Calculated properties

Calculations on Pt$_3$Fe$_5$Mn$_2$ [P2/m] with optPBE-vdW yield a net moment of 2.15 μB/atom.
With rev-vdW-DF2, we obtain for VS$_2$ [P6$_3$/mmc] (at the lattice parameters of NbS$_2$) a net moment of 0.26 μB/atom.
Calculations on GaNi$_9$Ge$_2$ [I4/mmm] (I4/mmm ordered phase, 67% dissimilar pairs) with PBEsol yield a net moment of 0.03 μB/atom.
With LDA, we obtain for Cr$_2$FeSrO$_8$ [P$\bar{3}$m1] a net moment of 0.33 μB/atom.
Calculations on Cd$_2$SnFe$_3$ [P4/mmm] (at the lattice parameters of Fe$_3$GaCd$_2$) with TASK yield a net moment of 1.37 μB/atom.
With TM, we obtain for PuO [R$\bar{3}$m] a net moment of 0.00 μB/atom.
With r2SCAN, we obtain for ordered MgMnS$_{1.5}$Te$_{0.5}$ [R3m] (at the lattice parameters of Mg$_2$Hg$_2$S$_3$Te) a net moment of 1.25 μB/atom.
With r2SCAN, we obtain for Co$_2$Fe$_4$Ti$_7$ [C2/m] (remark: doubtful) a net moment of 0.48 μB/atom.